When Cu$_2$HgSnSe$_2$S$_2$ (space group Fmm2) is calculated with DFT-PBEsol, the ΔH$_{mix}$ relative to Cu$_2$HgSnSe$_4$ (I$\bar{4}$2m) and Cu$_2$HgSnS$_4$ (I$\bar{4}$2m) is 5.577 meV atom⁻¹.

When Ta$_4$V$_4$Ga$_3$Ge (space group P2/m) is calculated with DFT-HSE06, the electronic DOS in a window of about ±0.4 eV centered on the Fermi energy is 0.482 states/eV per atom and the ΔH$_{mix}$ relative to TaVGa (Imma) and TaVGe (Imma) is -15.3 meV atom⁻¹.

When Mg7InSn2 (space group I4/mmm) is calculated with DFT-HSE06, the electronic DOS in a window of about ±0.4 eV centered on the Fermi energy is 0.209 states/eV per atom.

When Sc substituting for Ga (site 2 of 2) in β-Ga2Se3 (space group Cc) (1 in 20) is calculated with DD-RSH-CAM, the theoretical largest energy gap near the Fermi level is 2.516 eV and the theoretical HOMO-LUMO energy gap ΔE$_{HL}$ is 2.516 eV. In the lab, undoped Ga2Se3 (β, Cc) shows a band gap of 1.98 eV (300 K, indirect, optical absorption).

We ran DFT-PBEsol on a neutral selenium vacancy in La$_3$PSe$_2$ (space group P$\bar{3}$m1) (24-atom supercell, elemental reference states) and found that its formation energy is 4.61 eV.

When Al$_4$Ga$_2$AsP$_5$ (space group P1) is calculated with WC, the threshold energy for strong absorption (10 per micrometer) is 2.744 eV, the reflectance at 589 nm is 32.28 %, the real part of the complex refractive index at 589 nm is 3.631, the extinction coefficient at 589 nm is 0.004, the real part of the complex refractive index at 193 nm is 1.175 and the extinction coefficient at 193 nm is 2.684.

We ran DFT-PBEsol on Li$_2$CdSiS$_3$Te (space group Cm) and found that its average volume per atom is 22.2 Å³ per atom.

We ran rVV10 on SnPt$_2$S$_2$Se$_4$ (space group C2/m) and found that its min. optical phonon freq. at Γ (imag. as negative) is 68.92 cm⁻¹.

We ran DFT-r2SCAN on a neutral sulfur vacancy in CsVS$_2$O$_8$ (space group P$\bar{3}$) (36 atoms/cell) (remark: doubtful: the moment doesn't fit the electron count, so bands are partly filled on this k-mesh) and found that its total spin moment m$_s$ of the cell is 2.748 μ_B and its maximum atom-resolved spin moment is 1.323 μ_B.

When the (10-10) surface of Ca3Pt2In3 (space group P-62m) (19.1 Å film) is calculated with r2SCAN+SOC, the surface energy γ is 0.93 J/m2.

We ran BEEF-vdW on L1₂-ordered Pd$_3$Ag(311) (10.6 Å thick film) and found that its electronic DOS in a window of about ±0.2 eV centered on the Fermi energy is 1.183 states/eV per atom.

We ran DFT-PBEsol on Ni substituting for Pt in MnFe5PtPd (space group Amm2) (1 in 4) and found that its energy of substitution is 0.37 eV.

When Ba$_2$IrO$_6$ (space group Fm$\bar{3}$m) is calculated with SevenNet-l3i5 (machine-learned potential), the average volume per atom is 16.0 Å³ per atom.

When the (110) surface of Li2MgIn (space group Fm-3m) (14.1 Å film) is calculated with r2SCAN+SOC, the theoretical energy band gap is 0.00 eV.

When HgGaSbTe (space group R3m) is calculated with HISS, the theoretical largest energy gap near the Fermi level is 0.662 eV and the theoretical HOMO-LUMO energy gap ΔE$_{HL}$ is 0.662 eV.

We ran DFT-PBEsol on Cd substituting for Au in LiAuC2 (space group P-6m2) (1 in 12) and found that its energy of substitution is 0.33 eV.

When Li$_2$BaGeO$_4$(100) (space group I$\bar{4}$2m) (5.4 Å thick film) is calculated with DFT-HSE06, the theoretical energy band gap is 4.27 eV.

When La$_6$GaSn$_2$ (space group P$\bar{6}$2m) is calculated with DFT-PBEsol, the compression modulus is 51 GPa.

We ran DFT-HSE06 on Sr$_2$PbGe$_2$(100) (space group Cmmm) (8.1 Å thick film) and found that its theoretical energy band gap is 0.00 eV.

We ran DFT-PBEsol on Y substituting for Ti (13-fold site) in Ti2Fe3As2 (space group R3m) (25% Y) and found that its theoretical HOMO-LUMO energy gap ΔE$_{HL}$ is 0.000 eV.

We ran BEEF-vdW on the (001) surface of Mg2Ni4C (space group I41/amd) (11.2 Å film) and found that its electronic DOS in a window of about ±0.2 eV centered on the Fermi energy is 0.729 states/eV per atom.

We ran DFT-r2SCAN on Ga substituting for Al (next to 2 Co and 6 Ru) in Ru2CoAl3 (space group Fmmm) (1 in 12) and found that its electronic DOS in a window of about ±0.4 eV centered on the Fermi energy is 0.586 states/eV per atom.

When Li$_2$B$_2$SeS$_3$ (space group C2) is calculated with MACE-MPA-0 (machine-learned potential), the compression modulus is 70 GPa.

We ran r2SCAN+SOC on Pd$_8$AuZn$_2$(001) (space group C2/m) (11.8 Å thick film) and found that its work function φ is 4.66 eV.